Simulation summary

With r2SCAN, we obtain for orthorhombic lithium orthotitanate [Cmcm] an oxidative stability limit versus lithium of 2.97 V, a cathodic limit vs. Li of 0.17 V, a Q_ox (first step, Li extraction) of 96 mAh/g, a Li capacity of the first reduction step of 576 mAh/g and a width of the electrochemical stability window vs. Li of 2.80 V.
Calculations on hexagonal EuAuGe [P-6m2] with r2SCAN yield a calculated band gap of 0.00 eV.
With r2SCAN+U fit to orders, mean field, we obtain for rhombohedral lanthanum cobalt manganite a mean-field estimate of the Curie point from J_ij fitted to spin-configuration energies of 355 K.
Calculations on RbScCl3 [P63/mmc] with r2SCAN yield a net magnetization of 0.04 Bohr magnetons per atom.
Calculations on AuBrF [Ibam] with DD-r2SCANH with spin-orbit coupling yield a calculated band gap of 2.45 eV.
With r2SCAN+rVV10, we obtain for cubic Cs2CaSnCl6 [Fm-3m] a net magnetization of 0.00 Bohr magnetons per atom.
Calculations on orthorhombic KHfReO6 [Ima2] with r2SCAN yield a net magnetization of 0.00 Bohr magnetons per atom.
Calculations on tetragonal BiOI [P4/nmm] with mBJ yield a calculated difference between the lowest direct gap and the fundamental band gap in mBJ of 0.25 eV.
With r2SCAN, we obtain for orthorhombic BaCaZn2 [Pmc21] a cell volume per atom of 32.2 Å³ per atom.
With HSE06+D3, we obtain for monoclinic As2Se2S [Cc] a formation energy of -0.08 eV/atom.
Calculations on monoclinic Ca2Rh2Be [C2/c] with r2SCAN yield a cell volume per atom of 18.8 Å³ per atom.
With r2SCAN+U, we obtain for KFeBO4 [C2] a highest magnetic moment on any atom of 3.75 μ_B, a volume magnetization μ_0M of 0.00 T and a magnetic energy difference ΔE = E_other − E_FM (lowest-energy other order) of -27 meV per magnetic atom.
Calculations on tetragonal LaFe2Ge2 [I4/mmm] with PBE yield a ρ_calc of 7.44 g/cm^3, a decomposition energy (negative if stable) of -5 meV per atom, an E_coh of 4.75 eV/atom and a Fermi-level density of states of 0.73 per eV per atom.
With r2SCAN fit to orders, Monte Carlo, we obtain for tetragonal chromium(II) oxide [P42/mmc] (transition: Néel) a Néel temperature from energy mapping of 368 K.
Calculations on RbAg4As2 [P63/mmc] with r2SCAN+rVV10 yield a ρ_calc of 6.95 g/cm^3, a decomposition energy (negative if stable) of 81 meV per atom, an E_coh of 2.93 eV/atom and a Fermi-level density of states of 0.26 per eV per atom.
With r2SCAN, we obtain for trigonal Li2Pd3O7 [P3] a Bader charge on O of -0.89 e.